{"compound": "Cd4SSe2Te", "space_group": "P4/mmm", "system": "at 4.5 GPa", "method": "DFT-LDA", "density of states within about 0.2 eV of the Fermi energy [states/eV per atom]": 0.237}
{"compound": "CsIBr", "space_group": "Cm", "method": "MACE-MPA-0 (machine-learned potential)", "average volume per atom [Å³ per atom]": 55}
{"compound": "GaIn3BP5", "space_group": "R3m", "method": "PET-OMat-S (machine-learned potential)", "lowest Γ-point phonon frequency excluding acoustic modes (imaginary reported as negative) [cm⁻¹]": 41.21}
{"compound": "Co2Au2CuSb (cobalt gold copper antimonide)", "space_group": "P-6m2", "method": "HSE06 hybrid DFT", "remark": "doubtful: it includes the strain energy of another functional's geometry", "E_form [eV per atom]": 0.1}